First-principles data

Within r2SCAN ΔSCF on r2SCAN+rVV10 geometries, a C atom (bonded to 3 H and Si; one of 3 alike) of intact adsorbed SiMe3(NMe2) on a-Al₂O₃ with F coverage of 7.2 nm⁻² (adsorption density 0.90 nm⁻²) (remark: not checked against measurements; one small patch, and a learned potential made the glass; the surface is metastable, as it has a lower form; a bond of the surface opens) is found to have a core-level C 1s binding-energy shift (relative to C bonded to 3 H and Si in gaseous SiMe3(NMe2)) of 0.97 eV, an initial-state part of the C 1s shift (relative to C bonded to 3 H and Si in gaseous SiMe3(NMe2)) of 1.77 eV and a final-state (screening) part of the C 1s shift (relative to C bonded to 3 H and Si in gaseous SiMe3(NMe2)) of -0.80 eV.